With LC-ωPBE-D3(BJ)/SMD//B3LYP-D4, we obtain for the aqueous cleavage of the Si-N bond of Si(OSi(OH)3)(OH)2-NHSiH3 (a cluster model of nitride with silica on it) by HF with HCl (3 further explicit waters, etchant at 1 mol/L, its parts already together, associative path) (remark: this method missed its lab check; the change with temperature is unreliable; ωB97M-V's Si-N barriers are far below those from measured etch rates) a log10 of the Eyring rate per bond in s⁻¹ (80 °C, 1 mol/L of preassociated etchant) of 8.5. With r²SCAN-D4/SMD//B3LYP-D4, we obtain for the aqueous cleavage of the Si-O bond of the silicon oxynitride cluster model Si(NH2)3-OSiH3 by OH⁻ with N(CH3)4⁺ (extra explicit H2O: 3, etchant: 1 mol/L, preassociated, mechanism: associative) (remark: this method missed its lab check; the change with temperature is unreliable) a log10 of the Eyring rate per bond in s⁻¹ (80 °C, 1 mol/L of preassociated etchant) of 3.0. With r²SCAN-D4/SMD//B3LYP-D4, we obtain for Si–Si bond rupture on H₂O attack in aqueous medium (silicon represented by the cluster SiH(SiH3)2–SiH3) (in neat water with 6 additional explicit waters, associative route) (remark: this method missed its lab check; the change with temperature is unreliable) a log10 of the Eyring rate per bond in s⁻¹ (80 °C, in pure water) of -8.4 and a log10 of the Eyring rate per bond in s⁻¹ (160 °C, in pure water) of -6.2. Calculations on the aqueous oxidation of the Si-Si bond of SiH-Si at a corner of a ten-atom cage cut from silicon and capped with H, as on a (111) face (a cluster model of silicon) by peracetic acid with HF (stepwise oxidation by 1 molar preassociated etchant with 3 added explicit waters) with PBE0-D3(BJ)/SMD//B3LYP-D4 (remark: this method missed its lab check; the change with temperature is unreliable) yield a log10 of the Eyring rate per bond in s⁻¹ (80 °C, 1 mol/L of preassociated etchant) of -4.4. Calculations on Sn-N scission by OH⁻ at an oxidized Sn nitride surface (aqueous, cluster model SnF3-NHSn(OH)3) (with 3 extra water molecules treated explicitly, 1 mol L⁻¹ etchant, via hydrolysis) with r²SCAN-D4/SMD//B3LYP-D4 (remark: this method missed its lab check; the change with temperature is unreliable; rough, as its top isn't a saddle; the metal has fewer neighbors than in many solids, so may react far more easily than its film; the metal may hold too few waters; ωB97M-V's barriers on metals are below measured ones; forms with a further bridge, which can be much lower, were left out) yield a log10 of the Eyring rate per bond in s⁻¹ (80 °C, 1 mol/L of etchant) of -1.4. Calculations on the Si-N bond-breaking reaction in wet etching of silicon nitride by aqueous F⁻ (cluster model Si(NH2)2(OH)-NHSiH3) (2 additional explicit water molecules, 1 M etchant, associative mechanism) with r²SCAN-D4/SMD//B3LYP-D4 (remark: this method missed its lab check; the change with temperature is unreliable; ωB97M-V's Si-N barriers are far below those from measured etch rates) yield a log10 of the Eyring rate per bond in s⁻¹ (80 °C, 1 mol/L of etchant) of 3.6. Calculations on the O–O-preserving pathway for Zr–N cleavage by H2O2(aq) in a ZrF3-NHZr(OH)3 cluster representing the oxidized surface of zirconium nitride (3 additional explicit waters, etchant concentration 1 mol/L, via initial coordination of the entering group to the metal) with ωB97M-V/C-PCM//B3LYP-D4 (remark: this method missed its lab check; the change with temperature is unreliable; the metal has fewer neighbors than in many solids, so may react far more easily than its film; the metal may hold too few waters; ωB97M-V's barriers on metals are below measured ones; forms with a further bridge, which can be much lower, were left out) yield a log10 of the Eyring rate per bond in s⁻¹ (80 °C, 1 mol/L of etchant) of 1.5. Calculations on the aqueous cleavage of the Ge-H bond of GeH2(GeH3)-H (a cluster model of germanium) by water (helped by NH3) (3 further explicit waters, etchant at 1 mol/L, direct path with no adduct) with PBE0-D3(BJ)/SMD//B3LYP-D4 (remark: this method missed its lab check; the change with temperature is unreliable; ωB97M-V's barriers for Ge and SiGe are far above those from measured etch rates) yield a log10 of the Eyring rate per bond in s⁻¹ (80 °C, 1 mol/L of etchant) of -9.0. With ωB97M-V/C-PCM//B3LYP-D4, we obtain for Si-H scission by HF (aq., SiH(GeH3)(OH)-H cluster for SiGe) (3 additional explicit water molecules, 1 M etchant, associative mechanism) (remark: this method missed its lab check; the change with temperature is unreliable) a log10 of the Eyring rate per bond in s⁻¹ (80 °C, 1 mol/L of etchant) of 0.6. With r²SCAN-D4/SMD//B3LYP-D4, we obtain for Sc–O bond cleavage in ScF2(H2O)-OSc(OH)2(H2O) (a cluster model of Sc2O3) by HF2⁻ in aqueous solution (3 additional explicit waters, etchant concentration 1 mol/L, via initial coordination of the entering group to the metal) (remark: this method missed its lab check; the change with temperature is unreliable; the metal has fewer neighbors than in many solids, so may react far more easily than its film; the metal may hold too few waters; ωB97M-V's barriers on metals are below measured ones; forms with a further bridge, which can be much lower, were left out) a log10 of the Eyring rate per bond in s⁻¹ (80 °C, 1 mol/L of etchant) of 8.1. Calculations on the breaking of the silicon-silicon bond in SiH(SiH3)F-SiH3 (a molecular model of silicon) by the NH2O⁻ ion in water (3 additional explicit water molecules, 1 M etchant, associative mechanism) with r²SCAN-D4/SMD//B3LYP-D4 (remark: this method missed its lab check; the change with temperature is unreliable) yield a log10 of the Eyring rate per bond in s⁻¹ (80 °C, 1 mol/L of etchant) of 4.3. Calculations on AlF2(H2O)–OAl(OH)2(H2O) + H3O⁺(aq) (Al–O acid hydrolysis, Al2O3 cluster model) (with 3 extra water molecules treated explicitly, 1 mol L⁻¹ etchant, via hydrolysis) with PBE0-D3(BJ)/SMD//B3LYP-D4 (remark: this method missed its lab check; the change with temperature is unreliable; the metal has fewer neighbors than in many solids, so may react far more easily than its film; the metal may hold too few waters; ωB97M-V's barriers on metals are below measured ones; forms with a further bridge, which can be much lower, were left out) yield a log10 of the Eyring rate per bond in s⁻¹ (80 °C, 1 mol/L of etchant) of 7.7 and a log10 of the Eyring rate per bond in s⁻¹ (160 °C, 1 mol/L of etchant) of 8.7. Calculations on the Si-N bond-breaking reaction in wet etching of silicon nitride by aqueous F⁻ (cluster model Si(OH)3-NHSiH3) (2 additional explicit water molecules, 1 M etchant, associative mechanism) with PBE0-D3(BJ)/SMD//B3LYP-D4 (remark: this method missed its lab check; the change with temperature is unreliable; ωB97M-V's Si-N barriers are far below those from measured etch rates) yield a log10 of the Eyring rate per bond in s⁻¹ (80 °C, 1 mol/L of etchant) of 3.8. With ωB97M-V/C-PCM//B3LYP-D4, we obtain for the hydrolysis of the Si–O bond of Si(CH3)(OH)2-OH (a low-k organosilicate cluster model) in aqueous solution (in neat water with 3 additional explicit waters, associative route) (remark: this method missed its lab check; the change with temperature is unreliable) a log10 of the Eyring rate per bond in s⁻¹ (80 °C, in pure water) of -6.5 and a log10 of the Eyring rate per bond in s⁻¹ (160 °C, in pure water) of -4.7. Calculations on the aqueous oxidation of the Si-H bond of Si(SiH3)(CH3)(OH)-H (a cluster model of silicon with carbon) by peracetic acid (with 3 extra water molecules treated explicitly, 1 mol L⁻¹ etchant, oxidation via a multistep mechanism) with ωB97M-V/C-PCM//B3LYP-D4 (remark: this method missed its lab check; the change with temperature is unreliable) yield a log10 of the Eyring rate per bond in s⁻¹ (80 °C, 1 mol/L of etchant) of -5.7. Calculations on aqueous-phase hydrolysis of the Si–O linkage in Si(CH3)2F-OSiH3, a cluster mimicking a low-dielectric-constant organosilicate, with the assistance of H3PO4 (3 additional explicit water molecules, 1 M etchant, associative mechanism) with LC-ωPBE-D3(BJ)/SMD//B3LYP-D4 (remark: this method missed its lab check; the change with temperature is unreliable) yield a log10 of the Eyring rate per bond in s⁻¹ (80 °C, 1 mol/L of etchant) of -1.5 and a log10 of the Eyring rate per bond in s⁻¹ (160 °C, 1 mol/L of etchant) of -0.8. With ωB97M-V/C-PCM//B3LYP-D4, we obtain for the aqueous cleavage of the Si-Ge bond of Si(GeH3)(OH)2-GeH3 (a cluster model of SiGe) by water (no further explicit waters, etchant at 1 mol/L, direct path with no adduct) (remark: this method missed its lab check; the change with temperature is unreliable; ωB97M-V's barriers for Ge and SiGe are far above those from measured etch rates) a log10 of the Eyring rate per bond in s⁻¹ (80 °C, in pure water) of -6.7 and a log10 of the Eyring rate per bond in s⁻¹ (160 °C, in pure water) of -3.9. With LC-ωPBE-D3(BJ)/SMD//B3LYP-D4, we obtain for attack by H2O2, with retention of its O–O bond, that ruptures the Al–O bond of an Al(OH)2(H2O)-OAl(OH)2(H2O) cluster representing Al2O3 in aqueous medium (3 additional explicit waters, etchant concentration 1 mol/L, via initial coordination of the entering group to the metal) (remark: this method missed its lab check; the change with temperature is unreliable; the metal has fewer neighbors than in many solids, so may react far more easily than its film; the metal may hold too few waters; ωB97M-V's barriers on metals are below measured ones; forms with a further bridge, which can be much lower, were left out) a log10 of the Eyring rate per bond in s⁻¹ (80 °C, 1 mol/L of etchant) of 5.1. Calculations on the aqueous oxidation of the Si-P bond of Si(OH)3-PH2 (a cluster model of phosphorus-doped silicon) by HO2⁻ (with 3 extra water molecules treated explicitly, 1 mol L⁻¹ etchant, oxidation via a multistep mechanism) with DLPNO-CCSD(T)/CBS//B3LYP-D4 plus ωB97M-V/SMD solvation (remark: this method missed its lab check; the change with temperature is unreliable) yield a log10 of the Eyring rate per bond in s⁻¹ (80 °C, 1 mol/L of etchant) of 6.7. With DLPNO-CCSD(T)/CBS//B3LYP-D4 plus ωB97M-V/SMD solvation, we obtain for the aqueous oxidation of the Si-H bond of SiH(SiH3)2-H (a cluster model of silicon) by H2O2 (no further explicit waters, etchant at 1 mol/L, one-step oxidation) (remark: this method missed its lab check; the change with temperature is unreliable; another saddle is lower in this method) a log10 of the Eyring rate per bond in s⁻¹ (80 °C, 1 mol/L of etchant) of -14.6. Calculations on aqueous-phase scission of the tantalum–oxygen bond in TaO(OH)2-OTaO(OH)2 (a molecular model for Ta2O5) by H3PO4 (+1 explicit H₂O, etchant 1 mol/L, metal coordinates the incoming group first) with ωB97M-V/C-PCM//B3LYP-D4 (remark: this method missed its lab check; the change with temperature is unreliable; the metal has fewer neighbors than in many solids, so may react far more easily than its film; the metal may hold too few waters; ωB97M-V's barriers on metals are below measured ones; forms with a further bridge, which can be much lower, were left out) yield a log10 of the Eyring rate per bond in s⁻¹ (80 °C, 1 mol/L of etchant) of 1.1 and a log10 of the Eyring rate per bond in s⁻¹ (160 °C, 1 mol/L of etchant) of 3.4. With ωB97M-V/SMD//B3LYP-D4, we obtain for Ga–N bond rupture by aqueous H3PO4 attack on the [Ga(OH)3–NH2]⁻ cluster used to model GaN in alkali (3 additional explicit waters, etchant concentration 1 mol/L, via initial coordination of the entering group to the metal) (remark: this method missed its lab check; the metal has fewer neighbors than in many solids, so may react far more easily than its film; the metal may hold too few waters; ωB97M-V's barriers on metals are below measured ones) a log10 of the Eyring rate per bond in s⁻¹ (25 °C, 1 mol/L of etchant) of 7.4. With PBE0-D3(BJ)/SMD//B3LYP-D4, we obtain for the Si(NH2)(OH)2-NHSiH3 + 2 HF reaction in water (Si–N cleavage, silicon nitride cluster model) (extra explicit H2O: 3, etchant: 1 mol/L, preassociated, mechanism: associative) (remark: this method missed its lab check; the change with temperature is unreliable; probably overstates the barrier, as another protonated group would leave first; ωB97M-V's Si-N barriers are far below those from measured etch rates) a log10 of the Eyring rate per bond in s⁻¹ (80 °C, 1 mol/L of preassociated etchant) of 8.6. Calculations on the aqueous cleavage of the Zn-O bond of Zn(OH)(H2O)2-OZn(OH)(H2O)2 (a cluster model of an oxide of In, Ga, Zn or Sn, such as IGZO or ITO) by acetic acid (3 additional explicit waters, etchant concentration 1 mol/L, via initial coordination of the entering group to the metal) with ωB97M-V/C-PCM//B3LYP-D4 (remark: this method missed its lab check; the metal has fewer neighbors than in many solids, so may react far more easily than its film; the metal may hold too few waters; ωB97M-V's barriers on metals are below measured ones; forms with a further bridge, which can be much lower, were left out) yield a log10 of the Eyring rate per bond in s⁻¹ (25 °C, 1 mol/L of etchant) of 7.7. With LC-ωPBE-D3(BJ)/SMD//B3LYP-D4, we obtain for Si–O bond cleavage by H3PO4 in the low-k organosilicate cluster model Si(OSiH3)2(CH3)-OSiH3 in aqueous solution (3 additional explicit water molecules, 1 M etchant, associative mechanism) (remark: this method missed its lab check; the change with temperature is unreliable) a log10 of the Eyring rate per bond in s⁻¹ (80 °C, 1 mol/L of etchant) of -1.3 and a log10 of the Eyring rate per bond in s⁻¹ (160 °C, 1 mol/L of etchant) of -0.8. With r²SCAN-D4/SMD//B3LYP-D4, we obtain for aqueous-phase Zn–O bond scission by HBr in the Zn(OH)(H2O)2–OZn(OH)(H2O)2 cluster model of In-, Ga-, Zn- or Sn-based oxides (IGZO, ITO, etc.) (microsolvated by 3 additional H2O, c(preassociated etchant) = 1 mol/L, entering ligand first adds to the metal center) (remark: this method missed its lab check; the change with temperature is unreliable; the metal has fewer neighbors than in many solids, so may react far more easily than its film; the metal may hold too few waters; ωB97M-V's barriers on metals are below measured ones; forms with a further bridge, which can be much lower, were left out) a log10 of the Eyring rate per bond in s⁻¹ (80 °C, 1 mol/L of preassociated etchant) of 6.3. With PBE0-D3(BJ)/SMD//B3LYP-D4, we obtain for aqueous scission of the Si-Si bond in Si(OH)-Si by OH⁻ together with N(CH3)4⁺ at the corner of a 10-atom silicon cage terminated with H, a cluster model of Si (111) (3 extra explicit H2O, [preassociated etchant] = 1 M, direct route, no adduct) (remark: this method missed its lab check; the change with temperature is unreliable; a lower path may exist) a log10 of the Eyring rate per bond in s⁻¹ (80 °C, 1 mol/L of preassociated etchant) of 2.0. With ωB97M-V/C-PCM//B3LYP-D4, we obtain for Ta–O bond cleavage in TaO(OH)2-OTaO(OH)2 (a cluster model of Ta2O5) by OH⁻ in aqueous solution (1 further explicit water, etchant at 1 mol/L, hydrolysis) (remark: this method missed its lab check; the change with temperature is unreliable; the metal has fewer neighbors than in many solids, so may react far more easily than its film; the metal may hold too few waters; with so few waters the barrier may be far off; ωB97M-V's barriers on metals are below measured ones; forms with a further bridge, which can be much lower, were left out) a log10 of the Eyring rate per bond in s⁻¹ (80 °C, 1 mol/L of etchant) of 2.8. With r²SCAN-D4/SMD//B3LYP-D4, we obtain for the aqueous cleavage of the Si-N bond of Si(CH3)3-NHSiH3 (a cluster model of SiCN) by HO2⁻ (keeping its O-O bond) (3 further explicit waters, etchant at 1 mol/L, direct path with no adduct) (remark: this method missed its lab check; the change with temperature is unreliable; ωB97M-V's Si-N barriers are far below those from measured etch rates) a log10 of the Eyring rate per bond in s⁻¹ (80 °C, 1 mol/L of etchant) of 0.3. Calculations on low-k organosilicate cluster model Si(CH3)2O(SiH2O) (ring), Si-O bond of Si(CH3)2-O, aqueous cleavage by HF2⁻ (3 additional explicit water molecules, 1 M etchant, associative mechanism) with PBE0-D3(BJ)/SMD//B3LYP-D4 (remark: this method missed its lab check; the change with temperature is unreliable) yield a log10 of the Eyring rate per bond in s⁻¹ (80 °C, 1 mol/L of etchant) of 5.7. Calculations on the wet-etch step hydrolysing the Ge-H bond of Ge(SiH3)3-H (SiGe cluster model) with acid H3O⁺ in water (extra explicit H2O: 3, etchant: 1 mol/L, pathway: direct, no adduct) with PBE0-D3(BJ)/SMD//B3LYP-D4 (remark: this method missed its lab check; the change with temperature is unreliable; ωB97M-V's barriers for Ge and SiGe are far above those from measured etch rates) yield a log10 of the Eyring rate per bond in s⁻¹ (80 °C, 1 mol/L of etchant) of -10.6 and a log10 of the Eyring rate per bond in s⁻¹ (160 °C, 1 mol/L of etchant) of -7.7. With r²SCAN-D4/SMD//B3LYP-D4, we obtain for the aqueous reaction of the OH⁻ ion with Sc(OH)2(H2O)–OSi(OH)3 (a molecular model of scandium silicate) to cleave the Sc–O linkage (with 3 extra water molecules treated explicitly, 1 mol L⁻¹ etchant, via hydrolysis) (remark: this method missed its lab check; the change with temperature is unreliable; the metal has fewer neighbors than in many solids, so may react far more easily than its film; the metal may hold too few waters; ωB97M-V's barriers on metals are below measured ones; forms with a further bridge, which can be much lower, were left out) a log10 of the Eyring rate per bond in s⁻¹ (80 °C, 1 mol/L of etchant) of 7.1.